Simulation summary

HSE gives Zr on the Y site (ZrY) (next to 3 As and 3 Te) in Y3AsTe2 in P-3m1 (1 in 12) a near-Fermi-level density of states (DOS, window half-width ≈ 0.4 eV) of 0.439 states/eV per atom.
PET-OMAD-S (machine-learned potential) gives a neutral Pd vacancy (VPd) in HfPtPd2 in Cmcm (32-atom cell, from the pure elements) a formation energy of 2.2 eV.
r²SCAN predicts that As substituting for Se (site 1 of 5) in a sheet of Ga8Te3Se5 (20% As) (remark: doubtful) has a workfunction of 5.5 eV.
r2SCAN+D3(BJ) predicts that BiSbSSe2 in P2/m has a crystal density of 6.385 g cm⁻³, an average distance from each atom to its closest neighbor of 2.809 angstrom, a lattice parameter a of 7.005 angstrom, a b of 4.033 angstrom, a c-axis length of 9.869 angstrom and a cell angle beta (conventional cell) of 103.8 deg.
DSH predicts that GaAl7N8 in Fmm2 has a calculated largest gap near EF of 5.066 eV and a calculated energy gap between occupied and unoccupied states of 5.066 eV.
HSE gives a thin (110)-oriented layer of ThIrBi (about 7 Å thick, with Y for the outermost Th) a calculated band gap Eg of 0.0 eV.
WC gives the (010) surface of InAl2AsSb2 in Imm2 (12.9 Å film) a surface energy γ of 0.6 J m-2.
HSE predicts that Nb substituting for V in ZrVAg in P4/nmm (1 in 8) has a near-Fermi-level density of states (DOS, window half-width ≈ 0.4 eV) of 0.652 states/eV per atom.
GGA-PBEsol gives the (100) surface of rutile GeO2 in P42/mnm (11.1 Å film) an EA of 6.3 eV.
r²SCAN gives a neutral Mo vacancy (VMo) (site 1 of 2) in La3MoO6 in R-3 (40-atom cell) (remark: not the ground state; doubtful: two programs disagree under PBEsol) a net spin magnetisation per cell of 6 μ_B.
MACE-MPA-0 (machine-learned potential) gives neutral interstitial O (O_i) in Bi3TaO7 in C222_1 (44-atom cell, from the pure elements) a formation energy of 0.8 eV.
HSE12s predicts that Li on the Al site (LiAl) in Pd2Al in Pnma (1 in 8) has a near-Fermi-level density of states (DOS, window half-width ≈ 0.4 eV) of 0.280 states/eV per atom.
SevenNet-0 (machine-learned potential) predicts that a neutral Cu vacancy (VCu) (site 2 of 4) in PtPd2Cu9 in P4/mmm (48-atom cell, from the pure elements) has a formation energy of 1.0 eV.
DD-r2SCANH predicts that NaSrRhF6 in P312 has a calculated largest gap near EF of 8.470 eV and a calculated energy gap between occupied and unoccupied states of 8.470 eV.
r2SCAN+D3(BJ) gives Cd3S2Te in Fdd2 a calculated largest gap near EF of 1.189 eV and a calculated energy gap between occupied and unoccupied states of 1.189 eV.
HSE gives Bi substituting for Se (site 2 of 4) in Mg3Cd3S2Se4 in Cm (1 in 12) a calculated largest gap near EF of 1.053 eV and a calculated energy gap between occupied and unoccupied states of 0.000 eV.
HSE gives the GaAl4As4Sb (100) surface in I-4m2 (8.2 Å film) an ionization energy of 5.4 eV.
GGA-PBEsol predicts that the MnFe3Co (010) surface in Imm2 (5.2 Å film) has a near-Fermi-level density of states (DOS, window half-width ≈ 0.2 eV) of 1.228 states/eV per atom, a spin polarisation of the electronic states near the Fermi level of -12.23 % and a largest local magnetic moment (spin contribution) of 2.865 μ_B.
HSE predicts that Cl on the Se site (ClSe) (site 2 of 2) in Y5SbSe4 in C2/m (1 in 20) has a near-Fermi-level density of states (DOS, window half-width ≈ 0.4 eV) of 0.428 states/eV per atom.
GGA-PBEsol gives the BeZnTe2 (010) surface in Pmc2_1 (14.3 Å film) a calculated band gap Eg of 1.8 eV.
r²SCAN predicts that Pb2Sn2SeTe3 in C2/m has a minimum atomic pair distance r_min of 3.077 angstrom.
r²SCAN predicts that the WInO4 (001) surface in P2_1/c (10.6 Å film) has a surface energy γ of 0.5 J m-2.
PET-OMAD-S (machine-learned potential) predicts that TaW2Mo in Fm-3m has a lowest optical-branch frequency at the BZ center (negative for an imaginary mode) of 161.5 cm^-1.
r²SCAN predicts that MnPd3PtZn3 in Pmmm has a near-Fermi-level density of states (DOS, window half-width ≈ 0.4 eV) of 0.240 states/eV per atom, a spin polarisation of the electronic states near the Fermi level of -15.22 %, a modulus of rigidity (Hill average) of 62.62 GPa, a VRH-averaged elastic modulus E of 166.6 GPa, a largest local magnetic moment (spin contribution) of 4.216 μ_B and an enthalpy of mixing ΔH_mix from the Pmmm end members MnPd4Zn3 and MnPt4Zn3 of -13.97 meV per atom.